amorphous In-Ga-O with In:Ga = 1:2, In atom (bonded to 5 O; 2.87 Å from the defect) at interstitial H (charge +1; as a hydroxyl; nearest metals Ga at 2.5 Å, In at 2.6 Å, Ga at 2.6 Å, In at 2.7 Å and In at 2.9 Å) | LAK on r²SCAN geometries (remark: such values missed their lab check, which had only other elements; a learned potential made the glass) | nuclear quadrupole interaction constant C_Q(¹¹⁵In): 218 MHz